compound  space group  case  theory  remark  result
S₂Ti  P3̄m1  +2.4% biaxial strain in the (0001) plane  PBE+D3(BJ)  doubtful  electronic density of states near the Fermi level (within about 0.2 eV) 0.149 states/eV per atom
ordered WS₁.₅Se₀.₅  P6̄m2  -  GFN1-xTB (tight binding)  -  theoretical bandgap 1.41 eV
AuCl₆LiTa  R3  at 0.5 GPa  rev-vdW-DF2  -  unit-cell parameter a 6.384 Å; c-axis length 17.21 Å; crystal density 4.901 g/cm³; nearest-neighbor distance averaged over all atoms 2.424 Å; shortest center-to-vertex distance in the Cl coordination polyhedron 2.378 Å; distance from Cl to its farthest first-shell neighbor 2.617 Å
C₂In₄SeTe  R3m  -  DFT-PBEsol  -  enthalpy of formation 0.45 eV/atom
NiO  R3̄m  +3% uniaxial strain along [11-20], other dimensions held  PBE+U  -  net spin moment 0.00 Bohr magnetons per atom
MoSSe₇W₃  P3m1  +2% biaxial strain in the (0001) plane, other dimensions held  GFN1-xTB (tight binding)  -  hole effective mass mh* harmonically averaged over directions 0.770 mₑ; E_strained − E_unstrained 8.854 meV per atom; ⟨σ∥⟩ (tension positive) 3.654 GPa
monoclinic InSe  -  -  PET-OMat-S+D3(BJ) (machine-learned potential)  -  average volume per atom 25.2 Å³ per atom
InGa2P2Sb  P3m1  -  PET-MAD-S 1.6 (machine-learned potential)  -  elastic constant C44 28.60 GPa
ordered Sn₀.₅Ge₀.₅O₂  Cmmm  at 5 GPa  DFT-PBEsol  -  distance from Ge to its farthest first-shell neighbor 1.934 Å; (V − V0)/V0 -2.192 %
HfO₈VZr₂  Amm2  -  DFT (r2SCAN)  -  crystal density 6.888 g/cm³; nearest-neighbor distance averaged over all atoms 1.989 Å; unit-cell parameter a 3.524 Å; unit cell dimension b 7.080 Å; c-axis length 10.43 Å; ⟨dNN⟩ (V site, 4-fold coordination) 1.947 Å
Fe₃MgSe₄  P4̄m2  spins ferromagnetic  DFT (r2SCAN)  -  net spin moment 1.30 Bohr magnetons per atom
TiF  F-43m  at 10 GPa  DFT-PBEsol  doubtful: it includes the strain energy of another functional's geometry  enthalpy relative to the P42/mmc phase 282.4 meV per atom